Computed values

At the revTPSS level, LaIrSi (P2_13, cubic) (at 1 gigapascals) shows a density of electronic states g(E) within roughly 0.4 eV on either side of the Fermi level of 0.399 states/eV per atom.
At the DFT (PBEsol) level, K2TeCl4Br2 (I4/mmm, tetragonal) shows an average volume per atom of 30.1 Å³ per atom.